DFT results

We ran ωB97X-D3(BJ) on the transition state of the gas-phase ligand exchange MoH2Cl2 + BH3 → MoH3Cl + BH2Cl (triplet path) and found that its breaking molybdenum–chlorine bond distance is 2.32 Å, its Mo–Cl Mayer BO (bond being broken) is 0.90, its breaking boron–hydrogen bond distance is 1.24 Å, its B–H Mayer BO (bond being broken) is 0.71, its incipient Mo–H bond distance is 1.89 Å and its MBO(Mo···H) for the bond being formed is 0.24.

When carbon diffusion along the CSL heterointerface of Cu(111) and Ta-terminated TaN(0001) in the WC structure (matched at 4:3 surface cells, rotated by 30°, TaN strained by -0.6% and -0.6%) is calculated with PBEsol (remark: the same calculation in r2SCAN missed its lab check; an idealized interface; some host atoms leave their sites in the lowest form), the C interstitial migration barrier along [-101] is 0.39 eV and the C interstitial migration barrier along [1-21] is 0.39 eV.